Compound; System; Theory; Remark; Distance between the attacked Ge and the leaving O [Å]; Distance of the molecule's oxygen atom from the attacked germanium atom [Å]; Distance of the transferred hydrogen atom from the molecule's oxygen atom [Å]; Interatomic distance between the departing O and the migrating H [Å]
GeO2 in the amorphous state; reaction Ge-O + H2O → Ge-OH + H-O of one molecule with one Ge-O bond, molecular precursor state at one 126° Ge–O–Ge bridge selected for a low transition state, bond to be broken 1.75 Å, 4 O on the attacked Ge, 2 Ge on the leaving O; r²SCAN+rVV10; a learned potential made the glass; 1.83; 1.99; 0.97; 2.38